{"formula": "cubic Y2O3", "sg": "Ia-3", "case": "Ca on Y's site next to interstitial H, charge 0, on the Y site with 6 O at 2.28 Å, atom: O with 1 H at 0.99 Å, 3 Y at 2.34 to 2.62 Å, 1 Ca at 2.45 Å and 1 O at 2.80 Å, 1.0 Å from the defect", "xc": "HSE06 ΔSCF on r2SCAN geometries", "remark": "such values missed their lab check", "O 1s core-level shift (CLS) referenced to the ideal bulk crystal [eV]": 2.50}
{"formula": "model 2 of the SiO2/Si(111) interface", "case": "O atom (bonded to 2 Si at 1.61 to 1.66 Å with an angle of 140°; 3.8 Å from the defect's centre; at the interface) at a Si dangling bond (backed by three Si, a centre of the Pb family) (charge 0; spin moment 1 μB; 1.6 Å into the Si from the interface) in a stack", "xc": "HSE06 ΔSCF", "remark": "atoms' shifts narrowly missed their lab check; one small model of the interface; the mean of any spin-split line", "O 1s binding energy shift relative to the average inside the defect-free amorphous SiO2 [eV]": -1.01}
{"formula": "clean, distorted cubic TaN(100) surface", "case": "O atom (bonded to C and Si, and to Ta of the surface; O-C 1.43 Å, O-Si 1.84 Å, O-surface Ta 2.21 Å; one of 2 alike) of intact adsorbed Si(OEt)4, 0.65 nm⁻² coverage", "xc": "r2SCAN ΔSCF on r2SCAN+rVV10 geometries", "remark": "not checked against measurements; the thin slab distorts; the surface is metastable, as it has a lower form; the slab is probably too thin, so it may be 0.4 eV off; the hole is probably overscreened in this small cell", "core-level O 1s binding-energy shift (relative to O bonded to C and Si in gaseous Si(OEt)4, after adding the adsorbate-free surface's work function) [eV]": -1.28, "final-state (screening) part of the O 1s shift (relative to O bonded to C and Si in gaseous Si(OEt)4, after adding the adsorbate-free surface's work function) [eV]": -2.44}
{"formula": "amorphous Al2O3 on amorphous InGaZn4O7", "case": "O atom (bonded to 1 H at 0.99 Å, 1 Zn at 1.97 Å and 1 In at 2.16 Å; bonded to the added H; 6.3 Å into the amorphous InGaZn4O7 from the interface) at N on O's site with added H (charge +3; spin moment 1 μB; 5.8 Å into the amorphous InGaZn4O7 from the interface) in a stack", "xc": "HSE06 ΔSCF", "remark": "atoms' shifts narrowly missed their lab check; one small model of the interface; the mean of any spin-split line; includes a wider rearrangement of the stack; atoms move off their sites", "XPS binding-energy shift of O 1s from the same atom's defect-free value [eV]": 2.20}
{"formula": "a-InZnO (In:Zn = 5:1)", "case": "O atom (neighbours Zn at 2.00 Å (which has 5 O), Zn at 2.02 Å (4 O), Zn at 2.16 Å (5 O), In at 2.18 Å (5 O); 2.75 Å from the defect) at an O vacancy (charge 0; the missing O was bonded to 3 In; nearest metals In at 1.8 Å, In at 1.9 Å, In at 2.2 Å, Zn at 3.4 Å and Zn at 3.5 Å)", "xc": "LAK ΔSCF on r2SCAN geometries", "remark": "not checked against measurements; a learned potential made the glass; it may ionize in a larger cell; includes a lasting rearrangement of the glass", "O 1s core-level binding energy shift relative to the O average in the defect-free film [eV]": -0.21}
{"formula": "amorphous InGaZnO4 with an amorphous Al2O3 overlayer", "case": "O atom (bonded to 3 Al at 1.77 to 1.87 Å; 4.3 Å from the defect's centre; 4.6 Å into the amorphous Al2O3 from the interface) at an O vacancy (charge 0; 0.4 Å into the amorphous Al2O3 from the interface) in a stack", "xc": "r2SCAN ΔSCF on HSE06 geometries", "remark": "atoms' shifts narrowly missed their lab check; one small model of the interface; includes a wider rearrangement of the stack", "O 1s binding energy shift relative to the average inside the defect-free amorphous Al2O3 [eV]": -0.77}
{"formula": "HfO2/Ge(001) stack", "case": "O atom (bonded to 3 Hf at 2.06 to 2.26 Å; 4.0 Å from the defect's centre; 3.0 Å into the amorphous HfO2 from the interface) at a Ge dangling bond (backed by three Ge) with added Cl (charge 0; 0.2 Å into the amorphous HfO2 from the interface) in a stack", "xc": "PBEsol ΔSCF on HSE06 geometries", "remark": "atoms' shifts narrowly missed their lab check; one small model of the interface; includes a wider rearrangement of the stack", "XPS binding-energy shift of O 1s from the same atom's defect-free value [eV]": -0.27, "initial-state O 1s binding energy shift relative to the same atom in the defect-free structure [eV]": -0.21, "final-state term of ΔEB(O 1s) relative to the same atom in the defect-free model [eV]": -0.06}
{"formula": "amorphous In-Ga-Zn-O (In:Ga:Zn = 1:2:1)", "case": "hydroxyl's O at interstitial H (charge +1)", "xc": "LAK ΔSCF on r2SCAN geometries", "remark": "a learned potential made the glass; without the cell's charged background, about 0.2 eV higher per unit of positive charge; some sites include a lasting rearrangement of the glass", "mean O 1s core-level binding-energy shift over 32 sites (relative to the O mean in the defect-free film) [eV]": 1.61, "lowest O 1s core-level shift among 32 sites, relative to the mean O 1s binding energy of the defect-free film [eV]": 0.92, "O 1s core-level shift (CLS) from the mean O 1s BE of the defect-free film, maximum across 32 sites [eV]": 2.46, "average O 1s chemical shift for oxygen bonded to 2 Ga (8 sites, relative to the mean oxygen binding energy in the defect-free film) [eV]": 1.91, "mean O 1s binding-energy shift of the 5 sites coordinated by 1 Ga and 1 Zn, referenced to the mean for O in the defect-free film [eV]": 1.57, "mean O 1s binding-energy shift of the 3 sites coordinated by 2 In and 1 Zn, referenced to the mean for O in the defect-free film [eV]": 1.47}